{"compound": "FeAs2", "space_group": "Pnnm", "system": "(010) surface, 12.0 Å film", "method": "GGA-PBE", "work function φ [eV]": 4.91}